When Cd3SeTe3Zn (No. 160) (under 0.5 GPa pressure) is calculated with DFT-PBEsol, the calculated direct band gap is 0.379 eV.

We ran rSCAN on N2TiW (No. 187) (under 4 GPa pressure) (remark: doubtful: the average over energy may be far from the value at the Fermi level itself, and can even change the other way) and found that its DOS near EF (about ±0.2 eV) is 0.407 states/eV per atom.

We ran DFT-PBEsol on Mo5B2Si (I4/mcm) (at 15 GPa) and found that its ΔV/V is -4.607 %.

We ran DFT-PBEsol on CdSb2 (P21/m) (remark: doubtful) and found that its DOS near EF (about ±0.2 eV) is 0.385 states/eV per atom.